DFT results

According to LAK on r2SCAN geometries, an O atom (bonded to 3 Ga at 1.85 to 1.89 Å) (the higher in coupling of 2 such) in a-InGaO (In:Ga = 1:5) (quenched sample no. 4, free of defects) (remark: such values missed their lab check; a learned potential made the glass) has a quadrupole coupling C_Q of ¹⁷O of 6.33 MHz. According to r2SCAN with semicore states, an O atom (bonded to 3 In and 1 Ga at 1.86 to 2.65 Å) in amorphous phase of In-Ga-Zn-O with 3:1:1 cation stoichiometry (quenched sample no. 6, free of defects) (remark: such values missed their lab check; a learned potential made the glass; the sign means little, as η is near 1) has a quadrupole coupling C_Q of ¹⁷O of 2.20 MHz. According to LAK on r2SCAN geometries, an O atom (bonded to 2 In and 1 Zn; 2.91 Å from the defect) at an O vacancy holding one H (charge +1; as H on metal; the missing O was bonded to 3 In; nearest metals In at 2.1 Å, In at 2.2 Å, In at 2.5 Å, Zn at 3.1 Å and Zn at 3.1 Å) in a-InZnO (In:Zn = 2:1) (remark: such values missed their lab check; a learned potential made the glass) has a quadrupole coupling C_Q of ¹⁷O of 2.86 MHz. According to LAK on r2SCAN geometries, an O atom (bonded to 1 In and 3 Zn; 2.55 Å from the defect) at interstitial H (charge -1; as a hydroxyl; nearest metals In at 2.2 Å, Zn at 2.3 Å, Zn at 2.3 Å, Zn at 2.5 Å and Zn at 2.8 Å) in a-InZnO (In:Zn = 1:1) (remark: such values missed their lab check; a learned potential made the glass; it may ionize in a larger cell; metals trap two of the electrons, and in HSE06 such forms are almost never as stable as charge +1) has a quadrupole coupling C_Q of ¹⁷O of 2.11 MHz. At the LAK on r2SCAN geometries level, an O atom (bonded to 1 In and 3 Ga; 3.84 Å from the defect) at an O vacancy holding one H (charge +1; as H on metal; the missing O was bonded to 3 In and 1 Ga; nearest metals Ga at 1.9 Å, In at 2.1 Å, In at 2.3 Å, In at 2.7 Å and In at 3.6 Å) in a-InGaO (In:Ga = 1:2) (remark: such values missed their lab check; a learned potential made the glass) shows a quadrupole coupling C_Q of ¹⁷O of -2.53 MHz. At the LAK on r2SCAN geometries level, an O atom (bonded to 1 In and 2 Ga at 1.85 to 2.09 Å) in amorphous In-Ga-Zn oxide (In:Ga:Zn = 3:2:1) (defect-free, quenched sample 8) (remark: such values missed their lab check; a learned potential made the glass) shows a quadrupole coupling C_Q of ¹⁷O of 4.42 MHz. At the HSE06 on r2SCAN geometries level, an O atom (bonded to 2 In and 1 Ga; 3.65 Å from the defect) at interstitial H (charge -1; as a hydroxyl; nearest metals Ga at 2.3 Å, In at 2.6 Å, In at 2.7 Å, Ga at 2.7 Å and Ga at 2.7 Å) in a-InGaO (In:Ga = 1:1) (remark: such values missed their lab check; a learned potential made the glass; metals trap two of the electrons, and in HSE06 such forms are almost never as stable as charge +1; includes a lasting rearrangement of the glass) shows a quadrupole coupling C_Q of ¹⁷O of 3.76 MHz. At the r2SCAN with semicore states level, an O atom (bonded to 2 In, 1 Ga and 2 Zn at 1.97 to 2.58 Å) in amorphous phase of In-Ga-Zn-O with 2:1:3 cation stoichiometry (quenched sample no. 6, free of defects) (remark: such values missed their lab check; a learned potential made the glass) shows a quadrupole coupling C_Q of ¹⁷O of 1.74 MHz. According to LAK on r2SCAN geometries, an O atom (bonded to 1 In, 1 Ga and 2 Zn; 3.59 Å from the defect) at an O vacancy (charge 0; the missing O was bonded to 1 In and 2 Ga; nearest metals Ga at 1.1 Å, Ga at 1.7 Å, In at 2.6 Å, In at 3.0 Å and Zn at 3.3 Å) in amorphous In-Ga-Zn oxide (In:Ga:Zn = 2:1:1) (remark: such values missed their lab check; a learned potential made the glass) has a quadrupole coupling C_Q of ¹⁷O of 3.50 MHz. According to LAK on r2SCAN geometries, an O atom (bonded to 4 In; 3.89 Å from the defect) at an O vacancy holding two H (charge 0; as two H on metals; the missing O was bonded to 3 In; nearest metals In at 1.8 Å, In at 2.3 Å, In at 2.4 Å, In at 3.1 Å and In at 3.3 Å) in a-InZnO (In:Zn = 5:1) (remark: such values missed their lab check; a learned potential made the glass) has a quadrupole coupling C_Q of ¹⁷O of 2.30 MHz. According to LAK on r2SCAN geometries, an O atom (bonded to 4 Zn; 3.03 Å from the defect) at interstitial H (charge +1; as a hydroxyl; nearest metals Zn at 2.2 Å, Zn at 2.3 Å, Zn at 2.5 Å, Zn at 2.8 Å and Zn at 2.9 Å) in amorphous In-Zn oxide (In:Zn = 1:5) (remark: such values missed their lab check; a learned potential made the glass) has a quadrupole coupling C_Q of ¹⁷O of 2.98 MHz. According to DFT (r2SCAN), an O atom (bonded to 2 Ga and 2 Zn; to 1 Ga and 2 Zn without the defect; 3.63 Å from the defect) at interstitial H (charge -1; as a hydroxyl; nearest metals Zn at 2.4 Å, Zn at 2.4 Å, Zn at 2.5 Å, Zn at 2.6 Å and Ga at 2.7 Å) in a-GaZnO (Ga:Zn = 1:1) (remark: such values missed their lab check; a learned potential made the glass; metals trap two of the electrons; includes a lasting rearrangement of the glass) has a quadrupole coupling C_Q of ¹⁷O of 1.61 MHz and a field-gradient asymmetry η of 0.55.